Computed values

Calculations on RbLi(NO3)2 (space group Pc) with r2SCAN yield a net magnetic moment μ of 0.00 μB/atom.
Calculations on NbNi3Se5 (space group #123) with r2SCAN+rVV10 yield a net magnetic moment μ of 0.00 μB/atom.